Calculated properties

| Crystal | Space group | Functional | Result |
|---|---|---|---|
| tetragonal Sn4IrNi | P4/mmm | r²SCAN | Fermi-level density of states 0.29 per eV per atom |
| Sr2Pt6GaGe | C2/m | r²SCAN | avg. Bader vol. (Sr) 18.7 Å³; avg. Bader vol. (Pt) 24.0 Å³; avg. Bader vol. (Ga) 13.7 Å³; avg. Bader vol. (Ge) 14.6 Å³ |
| monoclinic Sr4GeN4 | P21/c | r²SCAN | volume 18.3 Å³ per atom |
| Ca2Zn4Ga3Ge | P-4m2 | r²SCAN | intensity reflection coefficient at 450 nm 54 %; intensity reflection coefficient at 550 nm 54 %; intensity reflection coefficient at 633 nm 55 %; intensity reflection coefficient at 650 nm 56 % |